Computed values

crystal; case; theory; remark; result
gas-phase reaction Si5H12 + NH3 → Si(SiH3)3(NH2) + SiH4; -; transition-state theory on ωB97M(2)//PBE0-D3(BJ); "not checked against measurements; the barrier from the reactants' complex may be much higher"; "log10 of the rate per molecule in s⁻¹ at a co-reactant partial pressure of 100 Pa and 200 °C -15.8; log10 of the rate per molecule in s⁻¹ at a co-reactant partial pressure of 100 Pa and 300 °C -12.3; log10 of the rate per molecule in s⁻¹ at a co-reactant partial pressure of 100 Pa and 400 °C -9.9"
gas-phase reaction ZrBr4 + H2O → ZrBr3(OH) + HBr; -; transition-state theory on CCSD(T)//PBE0-D3(BJ); "not checked against measurements; the barrier from the reactants' complex may be much higher"; "log10 of the rate per molecule in s⁻¹ at a co-reactant partial pressure of 100 Pa and 200 °C 0.6; log10 of the rate per molecule in s⁻¹ at a co-reactant partial pressure of 100 Pa and 300 °C 1.2; log10 of the rate per molecule in s⁻¹ at a co-reactant partial pressure of 100 Pa and 400 °C 1.6"
gas-phase reaction Al(OEt)3 + H2O → Al(OH)(OEt)2 + EtOH; -; transition-state theory on CCSD(T)//PBE0-D3(BJ); "not checked against measurements; the saddle lies below the separated products; the reactants first form a complex; the barrier from the reactants' complex may be much higher"; log10 of the rate per molecule in s⁻¹ at a co-reactant partial pressure of 100 Pa and 400 °C 6.4
gas-phase reaction CdMe2 + HF → CdMeF + CH4; -; transition-state theory on CCSD(T)//PBE0-D3(BJ); "not checked against measurements; the barrier from the reactants' complex may be much higher"; "log10 of the rate per molecule in s⁻¹ at a co-reactant partial pressure of 100 Pa and 200 °C -1.2; log10 of the rate per molecule in s⁻¹ at a co-reactant partial pressure of 100 Pa and 300 °C -0.3; log10 of the rate per molecule in s⁻¹ at a co-reactant partial pressure of 100 Pa and 400 °C 0.4"
the gas-phase reaction PdCp(allyl) + HF → PdCpF + propene; -; transition-state theory on ωB97M-V//PBE0-D3(BJ); "not checked against measurements; the saddle lies below the separated products; unsure, as CCSD(T) disagrees; a ground state's spin is unsure; the products need a change of spin; the barrier from the reactants' complex may be much higher"; "log10 of the rate per molecule in s⁻¹ at a co-reactant partial pressure of 100 Pa and 200 °C -6.3; log10 of the rate per molecule in s⁻¹ at a co-reactant partial pressure of 100 Pa and 300 °C -4.7; log10 of the rate per molecule in s⁻¹ at a co-reactant partial pressure of 100 Pa and 400 °C -3.5"
the gas-phase reaction AlHMe2 + NH3 → AlHMe(NH2) + CH4; -; transition-state theory on r2SCAN-D4//PBE0-D3(BJ); "not checked against measurements; the barrier from the reactants' complex may be much higher"; "log10 of the rate per molecule in s⁻¹ at a co-reactant partial pressure of 100 Pa and 200 °C 2.6; log10 of the rate per molecule in s⁻¹ at a co-reactant partial pressure of 100 Pa and 300 °C 2.6; log10 of the rate per molecule in s⁻¹ at a co-reactant partial pressure of 100 Pa and 400 °C 2.7"
gas-phase reaction W(NEtMe)6 + H2O → W(NEtMe)5(OH) + HNEtMe; -; transition-state theory on PBE0-D3(BJ); "not checked against measurements; the barrier from the reactants' complex may be much higher"; "log10 of the rate per molecule in s⁻¹ at a co-reactant partial pressure of 100 Pa and 200 °C -19.8; log10 of the rate per molecule in s⁻¹ at a co-reactant partial pressure of 100 Pa and 300 °C -16.1; log10 of the rate per molecule in s⁻¹ at a co-reactant partial pressure of 100 Pa and 400 °C -13.5"
gas-phase reaction InCp + HF → InF + CpH; -; transition-state theory on PBE0-D3(BJ); "not checked against measurements; the saddle lies below the separated products; the barrier from the reactants' complex may be much higher"; "log10 of the rate per molecule in s⁻¹ at a co-reactant partial pressure of 100 Pa and 200 °C 1.8; log10 of the rate per molecule in s⁻¹ at a co-reactant partial pressure of 100 Pa and 300 °C 2.1; log10 of the rate per molecule in s⁻¹ at a co-reactant partial pressure of 100 Pa and 400 °C 2.3"
gas-phase reaction MgCp2 + H2O → MgCp(OH) + CpH; -; transition-state theory on r2SCAN-D4//PBE0-D3(BJ); "not checked against measurements; the saddle lies below the separated products; the barrier from the reactants' complex may be much higher"; "log10 of the rate per molecule in s⁻¹ at a co-reactant partial pressure of 100 Pa and 200 °C 2.2; log10 of the rate per molecule in s⁻¹ at a co-reactant partial pressure of 100 Pa and 300 °C 2.4; log10 of the rate per molecule in s⁻¹ at a co-reactant partial pressure of 100 Pa and 400 °C 2.6"
gas-phase reaction SbEt3 + NH3 → SbEt2(NH2) + C2H6; -; transition-state theory on ωB97M(2)//PBE0-D3(BJ); "not checked against measurements; the barrier from the reactants' complex may be much higher"; "log10 of the rate per molecule in s⁻¹ at a co-reactant partial pressure of 100 Pa and 200 °C -20.4; log10 of the rate per molecule in s⁻¹ at a co-reactant partial pressure of 100 Pa and 300 °C -16.3; log10 of the rate per molecule in s⁻¹ at a co-reactant partial pressure of 100 Pa and 400 °C -13.4"
gas-phase reaction Si2Cl6 + NH3 → SiCl3(NH2) + SiHCl3; -; transition-state theory on CCSD(T)//PBE0-D3(BJ); "not checked against measurements; the barrier from the reactants' complex may be much higher"; "log10 of the rate per molecule in s⁻¹ at a co-reactant partial pressure of 100 Pa and 200 °C -12.3; log10 of the rate per molecule in s⁻¹ at a co-reactant partial pressure of 100 Pa and 300 °C -9.6; log10 of the rate per molecule in s⁻¹ at a co-reactant partial pressure of 100 Pa and 400 °C -7.6"
the gas-phase reaction GeCl4 + H2S → GeCl3(SH) + HCl; -; transition-state theory on ωB97M-V//PBE0-D3(BJ); "not checked against measurements; the barrier from the reactants' complex may be much higher"; "log10 of the rate per molecule in s⁻¹ at a co-reactant partial pressure of 100 Pa and 200 °C -11.8; log10 of the rate per molecule in s⁻¹ at a co-reactant partial pressure of 100 Pa and 300 °C -9.2; log10 of the rate per molecule in s⁻¹ at a co-reactant partial pressure of 100 Pa and 400 °C -7.4"
gas-phase reaction In(OEt)3 + H2S → In(OEt)2(SH) + EtOH; -; transition-state theory on PBE0-D3(BJ); "not checked against measurements; the reactants first form a complex; the barrier from the reactants' complex may be much higher"; "log10 of the rate per molecule in s⁻¹ at a co-reactant partial pressure of 100 Pa and 300 °C 6.3; log10 of the rate per molecule in s⁻¹ at a co-reactant partial pressure of 100 Pa and 400 °C 5.6"
gas-phase reaction TaI5 + H2O → TaI4(OH) + HI; -; transition-state theory on ωB97M(2)//PBE0-D3(BJ); "not checked against measurements; the barrier from the reactants' complex may be much higher"; "log10 of the rate per molecule in s⁻¹ at a co-reactant partial pressure of 100 Pa and 200 °C 0.1; log10 of the rate per molecule in s⁻¹ at a co-reactant partial pressure of 100 Pa and 300 °C 0.5; log10 of the rate per molecule in s⁻¹ at a co-reactant partial pressure of 100 Pa and 400 °C 0.9"
the gas-phase reaction Rh(Me-amd)(C2H4)2 + NH3 → Rh(NH2)(C2H4)2 + HMe-amd; Me-amd: N,N'-dimethylacetamidinato; transition-state theory on ωB97M(2)//PBE0-D3(BJ); "not checked against measurements; the saddle lies below the separated products; the barrier from the reactants' complex may be much higher"; "log10 of the rate per molecule in s⁻¹ at a co-reactant partial pressure of 100 Pa and 200 °C -7.3; log10 of the rate per molecule in s⁻¹ at a co-reactant partial pressure of 100 Pa and 300 °C -4.5; log10 of the rate per molecule in s⁻¹ at a co-reactant partial pressure of 100 Pa and 400 °C -2.5"
gas-phase reaction InMe2Cl + H2O → InMeCl(OH) + CH4; -; transition-state theory on ωB97M(2)//PBE0-D3(BJ); "not checked against measurements; the barrier from the reactants' complex may be much higher"; "log10 of the rate per molecule in s⁻¹ at a co-reactant partial pressure of 100 Pa and 200 °C -3.9; log10 of the rate per molecule in s⁻¹ at a co-reactant partial pressure of 100 Pa and 300 °C -2.7; log10 of the rate per molecule in s⁻¹ at a co-reactant partial pressure of 100 Pa and 400 °C -1.8"
gas-phase reaction Si2H6 + HF → SiH2(SiH3)F + H2; -; transition-state theory on r2SCAN-D4//PBE0-D3(BJ); "not checked against measurements; the barrier from the reactants' complex may be much higher"; "log10 of the rate per molecule in s⁻¹ at a co-reactant partial pressure of 100 Pa and 200 °C -8.7; log10 of the rate per molecule in s⁻¹ at a co-reactant partial pressure of 100 Pa and 300 °C -6.5; log10 of the rate per molecule in s⁻¹ at a co-reactant partial pressure of 100 Pa and 400 °C -5.0"
gas-phase reaction WEt6 + H2O → WEt5(OH) + C2H6; -; transition-state theory on r2SCAN-D4//PBE0-D3(BJ); "not checked against measurements; the barrier from the reactants' complex may be much higher"; "log10 of the rate per molecule in s⁻¹ at a co-reactant partial pressure of 100 Pa and 200 °C -2.5; log10 of the rate per molecule in s⁻¹ at a co-reactant partial pressure of 100 Pa and 300 °C -1.7; log10 of the rate per molecule in s⁻¹ at a co-reactant partial pressure of 100 Pa and 400 °C -1.1"
gas-phase reaction Nb(NtBu)(NEt2)3 + H2O → Nb(NtBu)(NEt2)2(OH) + HNEt2; -; transition-state theory on PBE0-D3(BJ); "not checked against measurements; the reactants first form a complex; the barrier from the reactants' complex may be much higher"; "log10 of the rate per molecule in s⁻¹ at a co-reactant partial pressure of 100 Pa and 200 °C 1.7; log10 of the rate per molecule in s⁻¹ at a co-reactant partial pressure of 100 Pa and 300 °C 1.7; log10 of the rate per molecule in s⁻¹ at a co-reactant partial pressure of 100 Pa and 400 °C 1.7"
gas-phase reaction Li(iPr-amd) + H2O → Li(OH) + HiPr-amd; iPr-amd: N,N'-diisopropylacetamidinato; transition-state theory on ωB97M(2)//PBE0-D3(BJ); "not checked against measurements; the saddle lies below the separated products; the reactants first form a complex; the barrier from the reactants' complex may be much higher"; "log10 of the rate per molecule in s⁻¹ at a co-reactant partial pressure of 100 Pa and 200 °C 3.7; log10 of the rate per molecule in s⁻¹ at a co-reactant partial pressure of 100 Pa and 300 °C 4.3; log10 of the rate per molecule in s⁻¹ at a co-reactant partial pressure of 100 Pa and 400 °C 4.8"
gas-phase reaction SiH3(NsBu2) + HF → SiH3F + HNsBu2; -; transition-state theory on ωB97M(2)//PBE0-D3(BJ); "not checked against measurements; the barrier from the reactants' complex may be much higher"; "log10 of the rate per molecule in s⁻¹ at a co-reactant partial pressure of 100 Pa and 200 °C 0.6; log10 of the rate per molecule in s⁻¹ at a co-reactant partial pressure of 100 Pa and 300 °C 0.8; log10 of the rate per molecule in s⁻¹ at a co-reactant partial pressure of 100 Pa and 400 °C 0.9"
the gas-phase reaction Rh(hfac)3 + H2 → RhH(hfac)2 + Hhfac; hfac: hexafluoroacetylacetonato; transition-state theory on ωB97M-V//PBE0-D3(BJ); "not checked against measurements; oxidative addition wasn't searched"; "log10 of the rate per molecule in s⁻¹ at a co-reactant partial pressure of 100 Pa and 200 °C -11.2; log10 of the rate per molecule in s⁻¹ at a co-reactant partial pressure of 100 Pa and 300 °C -8.2; log10 of the rate per molecule in s⁻¹ at a co-reactant partial pressure of 100 Pa and 400 °C -6.2"
gas-phase reaction Ir(Me-amd)(cod) + NH3 → Ir(NH2)(cod) + HMe-amd; Me-amd: N,N'-dimethylacetamidinato, cod: 1,5-cyclooctadiene; transition-state theory on PBE0-D3(BJ); "not checked against measurements; the saddle lies below the separated products; a species has a lower, rearranged form; the reactants first form a complex; the barrier from the reactants' complex may be much higher"; "log10 of the rate per molecule in s⁻¹ at a co-reactant partial pressure of 100 Pa and 200 °C -7.5; log10 of the rate per molecule in s⁻¹ at a co-reactant partial pressure of 100 Pa and 300 °C -4.6; log10 of the rate per molecule in s⁻¹ at a co-reactant partial pressure of 100 Pa and 400 °C -2.5"
gas-phase reaction Al(Me-amd)3 + H2O → Al(OH)(Me-amd)2 + HMe-amd; Me-amd: N,N'-dimethylacetamidinato; transition-state theory on PBE0-D3(BJ); "not checked against measurements; the saddle lies below the separated products; the reactants first form a complex; the barrier from the reactants' complex may be much higher"; "log10 of the rate per molecule in s⁻¹ at a co-reactant partial pressure of 100 Pa and 200 °C 3.2; log10 of the rate per molecule in s⁻¹ at a co-reactant partial pressure of 100 Pa and 300 °C 2.7; log10 of the rate per molecule in s⁻¹ at a co-reactant partial pressure of 100 Pa and 400 °C 2.5"